We ran PBEsol on wurtz-stannite AgCd<sub>2</sub>GaS<sub>4</sub> (under uniaxial strain of -3.6% in the [001] direction, other dimensions fixed) and found that its reciprocal of the direction-averaged inverse hole effective mass is 0.391 m0, its E<sub>strained</sub> − E<sub>unstrained</sub> is 10.85 meV per atom and its axial stress under uniaxial loading (tensile positive) is -3.975 GPa. We ran optPBE-vdW on AgInSeTe (Pc) (P1-type order, 50% pairs of dissimilar atoms) (remark: doubtful: it includes the strain energy of another functional's geometry) and found that its configurational energy (I212121 ordering taken as zero) is 4.286 meV per atom. When F<sub>4</sub>Tl<sub>2</sub>Zn (I4/mmm) ((001) plane strained biaxially by -2%) is calculated with HSE06, the a-axis lattice constant is 4.067 Å, the lattice parameter c is 14.60 Å, the D<sub>calc</sub> is 7.570 g/cm^3, the mean nearest-neighbour (NN) spacing is 2.276 Å, the smallest first-neighbour distance of thallium is 2.878 Å and the first-shell Tl bond distance (max.) is 3.101 Å. When unstrained F4Tl2Zn (K2NiF4 type, I4/mmm) is measured, a = 4.105, c = 14.1 Å. When CaZnGe (P63/mmc) is calculated with r²SCAN, the cell volume per atom is 22 Å³/atom.